HSEsol run on tetragonal uranium copper phosphide UCuP2 (space group #139), As substitutional on P (4-fold site), with 25% arsenic finished: D(E) averaged from about 0.4 eV below to about 0.4 eV above EF = 0.302 states/eV per atom, spin polarisation in the vicinity of the Fermi level = 42.40 %, total magnetization of the cell = 4.29 μB, largest local magnetic moment (spin contribution) = 1.923 μB